First-principles data

compound & space group & case & functional & remark & result \\
\hline
free pair of neutral niobium and platinum atoms & - & lowest electronic state found, relative to the separate atoms & scalar-relativistic r2SCAN & not checked against measurements & pair potential V(r) at r = 0.8 Å 671.4 eV; pair potential V(r) at r = 0.9 Å 399.6 eV; pair potential V(r) at r = 1 Å 240.9 eV \\
an isolated pair of neutral Br and Lu atoms & - & lowest electronic state found, head-on collision, by centre-of-mass energy & scalar-relativistic CCSD(T) & not checked against measurements & distance of closest approach at 1 eV 1.874 angstrom; distance of closest approach at 3 eV 1.812 angstrom; distance of closest approach at 10 eV 1.664 angstrom; distance of closest approach at 30 eV 1.448 angstrom; distance of closest approach at 300 eV 0.912 angstrom; distance of closest approach at 1000 eV 0.673 angstrom \\
lone molybdenum atom on copper (111) carrying 25% of a monolayer of nitrogen & - & - & r2SCAN+rVV10 & the added element's arrangement is assumed & minimum adatom–N distance at the TS of the lowest-barrier hop 1.78 angstrom; adatom height at the transition state of the easiest hop, relative to the clean surface's outermost atom 1.36 angstrom; net atomic charge from Bader analysis at the saddle of the easiest hop 1.39 e; magnitude of the adatom's Hirshfeld spin moment at the transition state of the lowest-barrier hop 1.56 μ_B \\
Ti replacing Al in the TiN(001) / a-Al$_{2}$O$_{3}$ / TiN(001) stack with 5.2 O atoms per nm² in excess & - & 2.2 Å from the electrode's outer plane at interface 1, at a site bonded to 1 N + 5 O, 8.6×10¹³ per cm² & PBEsol & one site in one model; only its sign was checked against measurements & shift of the metal/oxide barrier for electrons (positive toward higher effective work function) -0.17 eV \\
2-atom Nb cluster on single-layer hexagonal BN & - & lowest form found, unreacted with the surface & r2SCAN+rVV10 & this method missed its lab check & per-atom dissociation energy of the supported cluster into isolated adatoms 1.55 eV; E$_{detach}$ (one atom to an isolated adatom) 3.10 eV; formation energy per atom relative to the bulk metal 4.28 eV; binding energy per atom relative to free atoms (positive = bound) 2.48 eV \\
TiN(001)/m-ZrO$_{2}$(010)/TiN(001) stack with 5.5 extra O atoms per nm² & - & O atom (bonded to 4 Zr at 2.13 to 2.34 Å; 4.5 Å into the monoclinic ZrO2(010) from the electrode's outer plane) in a stack & LAK ΔSCF on r2SCAN geometries & atoms' shifts narrowly missed their lab check; one small model of the interface; the shift's zero is unsure by a few tenths of an eV & core-level shift (CLS) of O 1s from its mean binding energy in (010)-oriented monoclinic ZrO$_{2}$ between 3 and 5.5 Å from the metal 0.30 eV \\
aqueous etch step in which acetic acid breaks the Mo-O bond of the MoO$_{3}$ model cluster MoO$_{2}$(OH)-OMoO$_{2}$OH & - & 3 further explicit waters, etchant at 1 mol/L, a path on which the metal first binds the new group & ωB97M-V/SMD//B3LYP-D4 & this method missed its lab check; includes the metal's uptake of water; the metal may hold too few waters; forms with a further bridge, which can be much lower, were left out & ΔG$_{PC}$ relative to isolated reactants (T = 25 °C) 56.8 kJ/mol \\
single Ir adatom at an A-type step on Ir(111) with Ag in every other edge site & - & - & PBEsol & the same calculation in r2SCAN+rVV10 missed its lab check on metal adatoms; the adatom is metastable, as it's lower once it enters or rearranges the surface; the added element's arrangement is assumed & E$_{ads}$ at the step foot (vs. free atom, negative = bound) -7.466 eV \\
α-quartz SiO$_{2}$ & P3$_{2}$21 & O-site F, net spin 1 μB at charge 0 and 0 μB at charge -1, in a metastable form at charge 0 & r2SCAN & one charge is never the lowest (negative U); it has rearranged away from the named sites; such values missed their lab check & relaxation energy in charge state 0, from the equilibrium geometry of charge state -1 2.60 eV; relaxation energy in charge state -1, from the equilibrium geometry of charge state 0 2.94 eV \\
SiCl4 adsorbed on bare amorphous Al2O3 & - & coverage 0.90 per nm², reacted: split into SiCl2 (on O) and 2 × Cl (on Al), 2 Si-Cl bonds opened & ωB97M-V//r2SCAN+rVV10 & not checked against measurements; one small patch, and a learned potential made the glass; other products may be lower & reactive adsorption energy from the gas (negative if exothermic) -3.11 eV \\
reduced-density amorphous InGaZnO$_{4}$ (ρ = 4.75 g cm⁻³) & - & O atom (bonded to 1 In, 1 Ga and 1 Zn; to 2 In, 1 Ga and 1 Zn without the defect; 3.28 Å from the defect) at an O vacancy holding one H (charge -1; as H on metal; the missing O was bonded to 3 In; nearest metals In at 2.0 Å, In at 2.6 Å, In at 2.9 Å, Zn at 3.1 Å and In at 3.6 Å) & r2SCAN & not checked against measurements; a learned potential made the glass; metals trap two of the electrons, and in HSE06 such forms are almost never as stable as charge +1; without the cell's charged background, about 0.2 eV higher per unit of positive charge; with the core hole its sign may differ & O 1s binding energy shift in the initial-state approximation, relative to the O mean in the pristine film 0.66 eV; initial-state oxygen 1s core-electron binding energy minus that of the same atom without the defect 0.10 eV \\
Fe on In's site with added H near the interface of amorphous Al2O3 on bixbyite In2O3(001) & - & 3.7 Å into the bixbyite In2O3 from interface 1 & HSE06 & one site in one model & net spin magnetic moment in charge state 0 4 μ_B; Hirshfeld spin population of the most spin-polarized atom, Fe, charge state 0 3.66 μ_B \\